Computed values

CoCuTe4 (P21/c), +3% biaxial strain in the (001) plane by GGA-PBEsol -> a 6.600 Å, length of lattice vector b 6.514 Å, lattice parameter c 6.220 Å, mass density 7.866 g/cm3, ⟨dNN⟩ 2.571 Å, smallest first-neighbour distance of copper 2.617 Å
trigonal Al₃PAs₂ (P3m1) by GGA-PBEsol -> CBM effective mass 0.32 m_e
HgPb2Sn (Cm), at 6 GPa by AM05 -> density of states at the Fermi energy 0.455 states/eV per atom, ⟨vF⟩ 11.15 10⁵ m/s
Sr2AlNbO6 (P4/mmm) by MACE-MPA-0 (machine-learned potential) -> C44 97.08 GPa, Poisson's ratio νH in the Hill approximation 0.245, polycrystalline longitudinal elastic wave velocity vl 7.452 km/s, transverse acoustic velocity vT in polycrystalline form 4.332 km/s, Debye temperature from elastic constants 616.1 K
Pb4SiC3 (P3m1) by DFT-LDA -> density of electronic states g(E) within roughly 0.2 eV on either side of the Fermi level 0.268 states/eV per atom
orthorhombic FeSe (iron monoselenide) (Cmme) by LAK -> net spin moment 0.00 Bohr magnetons per atom
stannite-type copper manganese tin sulfide by PET-OMat-S (machine-learned potential) -> cell volume per atom 20.6 Å^3/atom
YHfC4 (Pmmm), -1% biaxial strain in the (001) plane by GGA-PBEsol -> cell volume per atom 9.9 Å^3/atom
orthorhombic Ti₂TaCo₆Al₃ (Pmm2), +1.5% biaxial strain parallel to (001) by optB86b-vdW -> net spin moment 0.04 Bohr magnetons per atom
tetragonal MgB₂H₈ (P4₂nm), -0.5% biaxial strain parallel to (100) by r²SCAN -> harmonic average of the effective mass of holes over crystal directions 1.979 m_e, ΔE vs. the undeformed cell 0.117 meV atom⁻¹, half-trace of the in-plane stress tensor (compression negative) -0.216 GPa
monoclinic Fe₃Co₅ (Pm) by GGA-PBEsol -> calculated band gap 0.00 eV
MgO (magnesium monoxide) by DFT-LDA -> E − E(P42/mnm) -172.1 meV atom⁻¹